Computed values

We ran r²SCAN+rVV10 on Rb$_2$K$_2$OCl$_2$ (I4/mmm, tetragonal) and found that its shear modulus μ is 9 GPa and its Young's modulus is 24 GPa. When the (10$\bar{1}$1) surface of Ge$_3$TeSe$_2$ (P3m1, trigonal) is calculated with r²SCAN+D4, the E$_{surf}$ is 0.4 J m-2. We ran r2SCAN on Mn5Fe5Ga2 (C2/m) and found that its theoretical E$_g$ is 0.0 eV. When a neutral vacancy on the N sublattice in Dy$_3$HfN$_4$ (Cmmm, orthorhombic) (under nitrogen-rich conditions) is calculated with r2SCAN, the formation energy is 4.4 eV.